Simulation summary

Crystal; Symmetry; Case; Functional; Remark; Result
PdNiB; Pmn21; -; LDA; -; density of electronic states g(E) within roughly 0.2 eV on either side of the Fermi level 0.340 states/eV per atom
RuCoSi2; P21; (001) surface, 13.7 Å film; PBE; -; "density of electronic states g(E) within roughly 0.2 eV on either side of the Fermi level 0.508 states/eV per atom; spin polarization around the Fermi energy -6.77 %; maximum atom-resolved spin moment 0.587 Bohr magnetons"
HfTaSe4; P2/m; 2D sheet, number of layers: 1; PBE+D3(BJ); doubtful; density of electronic states g(E) within roughly 0.2 eV on either side of the Fermi level 0.385 states/eV per atom
TiPdSi2 (010); Pmc21; film thickness 14.3 Å; WC; -; density of electronic states g(E) within roughly 0.2 eV on either side of the Fermi level 0.580 states/eV per atom
TaRu2Al; P4/mmm; -; LDA; -; "density of electronic states g(E) within roughly 0.2 eV on either side of the Fermi level 0.250 states/eV per atom; mean magnitude of the group velocity on the Fermi surface 4.477 10⁵ m/s"
Ni2MnGa; -; (100)-oriented slab, approximately 8 Å in thickness, {110}-oriented in the parent tetragonal frame, scandium in place of the outermost manganese; PBEsol; -; "density of electronic states g(E) within roughly 0.2 eV on either side of the Fermi level 0.645 states/eV per atom; spin polarization around the Fermi energy -16.02 %; maximum atom-resolved spin moment 2.925 Bohr magnetons"
rocksalt niobium(IV) carbide (001); Fm-3m; film thickness 13.4 Å; PBEsol; -; density of electronic states g(E) within roughly 0.2 eV on either side of the Fermi level 0.339 states/eV per atom
costibite cobalt antimony sulfide; -; -; r²SCAN; -; density of electronic states g(E) within roughly 0.2 eV on either side of the Fermi level 0.095 states/eV per atom
FePtNi2 (110); Pmmm; film thickness 6.2 Å; vdW-DF-cx; -; "density of electronic states g(E) within roughly 0.2 eV on either side of the Fermi level 1.056 states/eV per atom; spin polarization around the Fermi energy -62.80 %; maximum atom-resolved spin moment 3.025 Bohr magnetons"
ordered Hf0.5Ti0.5N; P4/mmm; -; r²SCAN; -; "density of electronic states g(E) within roughly 0.2 eV on either side of the Fermi level 0.375 states/eV per atom; mean magnitude of the group velocity on the Fermi surface 7.950 10⁵ m/s"
FeB-type YNi (010); Pnma; film thickness 6.1 Å; PBE; -; density of electronic states g(E) within roughly 0.2 eV on either side of the Fermi level 0.657 states/eV per atom
CdZn; P-6m2; (11-20) surface, 10.2 Å film; revPBE; -; density of electronic states g(E) within roughly 0.2 eV on either side of the Fermi level 0.294 states/eV per atom
Hf6Al2CN (110); C2/m; film thickness 9.5 Å; PBEsol; -; density of electronic states g(E) within roughly 0.2 eV on either side of the Fermi level 0.860 states/eV per atom
Cu2CdSn; P-6m2; -; PBEsol; -; "density of electronic states g(E) within roughly 0.2 eV on either side of the Fermi level 0.467 states/eV per atom; mean magnitude of the group velocity on the Fermi surface 9.486 10⁵ m/s"
rocksalt tantalum monocarbide (110); Fm-3m; film thickness 14.1 Å; r²SCAN; -; density of electronic states g(E) within roughly 0.2 eV on either side of the Fermi level 0.356 states/eV per atom
TaW2; Fmmm; (001) surface, 6.8 Å film; r²SCAN; -; density of electronic states g(E) within roughly 0.2 eV on either side of the Fermi level 0.808 states/eV per atom
TiIrO4; Cmmm; -; PBEsol; -; density of electronic states g(E) within roughly 0.2 eV on either side of the Fermi level 0.369 states/eV per atom
AlB2-type ThAl2 (11-20); -; film thickness 6.6 Å; PBEsol; -; density of electronic states g(E) within roughly 0.2 eV on either side of the Fermi level 0.962 states/eV per atom
CoWP (010); Pnma; film thickness 7.5 Å; PBEsol; -; density of electronic states g(E) within roughly 0.2 eV on either side of the Fermi level 1.003 states/eV per atom
MnP-type platinum silicide (100); -; film thickness 11.2 Å; LDA; -; density of electronic states g(E) within roughly 0.2 eV on either side of the Fermi level 0.284 states/eV per atom
TiTa2 (0001); P-3m1; film thickness 14.1 Å; PBE; -; density of electronic states g(E) within roughly 0.2 eV on either side of the Fermi level 1.667 states/eV per atom
PbGeSi4; P3m1; -; optB88-vdW; -; density of electronic states g(E) within roughly 0.2 eV on either side of the Fermi level 0.114 states/eV per atom
Ba2Bi3; Immm; -; revPBE+D3(BJ); -; density of electronic states g(E) within roughly 0.2 eV on either side of the Fermi level 0.433 states/eV per atom
cobalt (001); Fd-3m; film thickness 7.6 Å; PBEsol; -; "density of electronic states g(E) within roughly 0.2 eV on either side of the Fermi level 1.284 states/eV per atom; spin polarization around the Fermi energy -74.94 %; maximum atom-resolved spin moment 1.869 Bohr magnetons"